| Crystal | Space group | Case | Method | Remark | Initial-state Zr 3d binding-energy shift from the perfect crystal (one atom 2.7 Å from the defect's centre) [eV] | Initial-state Zr 3d binding-energy shift from the perfect crystal (one atom 2.8 Å from the defect's centre) [eV] | Initial-state Zr 3d binding-energy shift from the perfect crystal (one atom 4.0 Å from the defect's centre) [eV] |
|---|---|---|---|---|---|---|---|
| monoclinic ZrO2 | P21/c | La on Zr's site next to a vacancy of O, charge -1, on the O site with 3 Zr at 2.05 to 2.16 Å | r2SCAN meta-GGA | such values missed their lab check, which had only other elements | -0.86 | -0.55 | -0.27 |